DFT results

crystal, case, functional, remark, "O K-edge XANES peak height (absolute cross section, peak 1 of 2) [Mb]", X-ray absorption cross-section σ at the 2nd of 2 O K-edge peaks [Mb]
low-density amorphous structure of InGaZnO4 at 4.75 grams per cubic centimetre, "O atom (neighbours Ga at 1.88 Å (which has 4 O), Ga at 1.95 Å (4 O), Ga at 2.02 Å (4 O); 1.68 Å from the defect) at an O vacancy (charge +2; the missing O was bonded to 1 In and 2 Ga; nearest metals Ga at 1.9 Å, Ga at 2.0 Å, In at 2.4 Å, Ga at 3.3 Å and Ga at 3.5 Å), 1 eV line broadening, absolute energy scale set by the measured peak of ZnO", LAK with a full core hole on r2SCAN geometries, not checked against measurements; a learned potential made the glass, 1.29, 0.56